With r2SCAN+rVV10 on rescaled r2SCAN geometries, we obtain for the V_Nb–B complex in niobium disilicide (NbSi2) (P6_222, hexagonal) (B adjacent to 4 Si) (remark: not checked against measurements) a vacancy trapping energy of interstitial boron neglecting zero-point energy (positive when trapping is favorable) of 0.60 eV and a vacancy trap binding energy for the boron interstitial (attraction positive, r2SCAN ZPVE included) of 0.59 eV. With RPBE on rescaled r2SCAN geometries, we obtain for the V_Al–B complex in Ta2AlC (P6_3/mmc, hexagonal) (B adjacent to 4 Al and 6 Ta) (remark: not checked against measurements; the lowest interstitial has a host atom off its site, which may take a high barrier to reach; in the undisturbed crystal it would dissolve less, bind to vacancies more strongly and perhaps move faster) a vacancy trapping energy of interstitial boron neglecting zero-point energy (positive when trapping is favorable) of 1.17 eV and a vacancy trap binding energy for the boron interstitial (attraction positive, r2SCAN ZPVE included) of 1.26 eV.